Simulation summary

HSE06 on r2SCAN geometries predicts that B_Al at the As core of the perfect 60° dislocation in AlAs (F-43m, #216) (Burgers vector 1/2⟨110⟩, line along ⟨110⟩, glide plane (111), core structure: glide set, with a 5/7 ring and a single period, one defect per 16.1 Å of line) (remark: the same calculation in r2SCAN missed its lab check in Si) has a binding energy to the dislocation (positive if they attract, Fermi level 0.65 eV above the valence band) of 1.32 eV and a binding energy to the dislocation (positive if they attract, Fermi level 1.65 eV above the valence band) of 0.61 eV. rev-vdW-DF2 predicts that OH* on CO-precovered Ir(111), 7.8 CO nm⁻² (lateral cell area: 1.03 nm²) (remark: this method missed its lab check on clean surfaces) has a formation energy (against H2O(g) and H2(g)) of 0.45 eV and a change in adsorption energy from the clean surface (positive if weaker) of 0.25 eV. r²SCAN predicts that Pd at the Σ7 [-111] symmetric tilt boundary with a (321) boundary plane in bcc Mo (solute coverage of one atom per 0.93 nm²) (remark: not checked against measurements) has a free-surface segregation energy from a substitutional site in bulk Mo (negative if bound) (solute at its most stable site on either fracture surface) of -1.73 eV. r2SCAN+rVV10 predicts that La-doped monoclinic Hf0.5Zr0.5O2 (P21/c) with 6.25% of cation sites doped, charge-compensating O vacancies on 1.56% of O sites and uncompensated O vacancies on a further 1.56% (fully relaxed, single Hf15Zr15La2O62 SQS) (remark: not checked against measurements) has an energy relative to the polar Pca21 phase of -11.6 meV per formula unit.